DFT results

r2SCAN meta-GGA gives the (010) surface of WAlO4 (tungsten aluminum oxide) (space group Cmmm) (6.6 Å thick) an electronic DOS in a window of about ±0.2 eV centered on the Fermi energy of 0.406 states/eV per atom.
HISS predicts that a rhombohedral gallium fluoride(10-10) slab (5.8 Å thick) has a valence band maximum below the vacuum level of 12.50 eV.
DFT-LDA gives CsNaZnS2 (cesium sodium zinc sulfide) (space group C2/c) a lowest Γ-point phonon frequency excluding acoustic modes (imaginary reported as negative) of 30.94 cm^-1.
GGA-PBEsol predicts that Cd3Zn3TeS3Se2 (space group Cm) has a mean atomic volume of 24.3 Å3/atom.
HSE06 hybrid DFT predicts that the (001) surface of Ti5Ru6Sb (space group Immm) (6.5 Å film) (remark: doubtful: it includes the strain energy of another functional's geometry) has a surface energy γ of 3.15 J m⁻².
r2SCAN meta-GGA predicts that Mn2Rh3Si (manganese rhodium silicide) (space group Cmmm) has an electronic DOS in a window of about ±0.4 eV centered on the Fermi energy of 0.289 states/eV per atom, a DOS spin polarization near E_F of 51.91 % and a maximum spin magnetic moment on a single atom of 3.983 μ_B.
r2SCAN meta-GGA predicts that a S dopant on an O site (S_O) (next to 2 Ca and 4 Sr) in Sr3CaO4 (strontium calcium oxide) (space group Cmmm) (1/16 substitution) has a ΔE_sub of 2.33 eV.
GGA-PBEsol gives Ca2Pt2Ge (calcium platinum germanide) (space group Fdd2) an electronic DOS in a window of about ±0.4 eV centered on the Fermi energy of 0.396 states/eV per atom.
sX-LDA predicts that a nanosheet of Mo2S3Te (space group Pmc21) (2 layers thick) (remark: doubtful) has a CBM depth below vacuum of 5.71 eV.
DFT-LDA gives the (100) surface of Ti4Co intermetallic (space group I4/m) (10.5 Å thick) (remark: doubtful: it includes the strain energy of another functional's geometry) a surface energy γ of 2.31 J m⁻².
r2SCAN meta-GGA gives CdIn2SnAs2P2 (space group Fmm2) a speed of sound (shear waves, polycrystal) of 2.415 km/s and a θ_D from the mean sound velocity of 267.4 K.
MACE-MPA-0 (machine-learned potential) predicts that Ba3SrIn2Ga2O10 (space group P1) has a mean atomic volume of 16.2 Å3/atom.